Computed values

Within PBE0@PBE, zinc-blende CHf (remark: doubtful: the step to a band edge, which was taken from another method's bands, may not hold here) is found to have a calculated E<sub>g</sub>^dir of 1.492 eV.
Within PBEsol, PrNi2Sb2 (I4/mmm) (remark: not the ground state) is found to have a DOS within ~0.2 eV of E<sub>F</sub> of 3.191 states/eV per atom, a spin polarization near E<sub>F</sub> of 85.49 % and a highest spin moment of any atom of 2.158 Bohr magnetons.
Within PBEsol, PbPd<sub>2</sub>Y<sub>2</sub> (P4/mbm) (-0.5% uniaxial deformation along [001]) is found to have a calculated E<sub>g</sub> of 0.0 eV.
CoPW (Pnma) ((001) in-plane biaxial strain of +2.4%) was studied in PET-OMat-S (machine-learned potential), where its V/N equals 13 Å^3/atom.
ordered GaTe<sub>0.5</sub>Se<sub>0.5</sub> (P6<sub>3</sub>mc) was studied in vdW-DF-C09, where its ΔE<sub>f</sub> equals -0.4 eV per atom.
Within PBE, ordered LaAl<sub>1.5</sub>In<sub>0.5</sub> (Pmm2) is found to have a V/N of 25 Å^3/atom.
ordered MoS<sub>0.5</sub>SeTe<sub>0.5</sub> (P3m1) (P3m1 ordering, 8% unlike pairs) was studied in PBE0, where its calculated E<sub>g</sub> equals 1.7 eV.
Within PBE, Ga<sub>3</sub>N<sub>6</sub>Sc<sub>2</sub>Y (C2/m) (remark: doubtful: it includes the strain energy of another functional's geometry) is found to have a ΔE<sub>f</sub> of -0.8 eV per atom.